First-principles data

TaW4 (space group I4/mmm) was studied in rev-vdW-DF2, where its volume equals 16.2 Å³ per atom. tetragonal SrPbSe<sub>2</sub> (space group #123) was studied in LDA, where its hole mass (harmonic mean over directions) equals 0.108 m_e. Within EAM (force field), tetragonal Ti<sub>2</sub>PdAl<sub>8</sub> (space group #123) (remark: doubtful: it relaxed to a cell whose proportions differ from the given one's by over 8%) is found to have a shear modulus (Hill average) of 22.71 GPa, a Young's modulus (Hill average) of 61.51 GPa, an elastic constant C11 of 90.82 GPa, an elastic constant C12 of 59.47 GPa, an elastic constant C13 of 60.91 GPa and an elastic constant C33 of 88.46 GPa. Within PBEsol, orthorhombic NbZr<sub>3</sub>N<sub>4</sub> (space group #47) is found to have a density of 7.659 g/cm³, a mean distance to the nearest neighbour of 2.244 Å, a lattice constant a of 3.194 Å, a lattice constant b of 4.505 Å, a lattice constant c of 6.367 Å and a mean distance from the Nb site to its 6 nearest neighbours of 2.250 Å.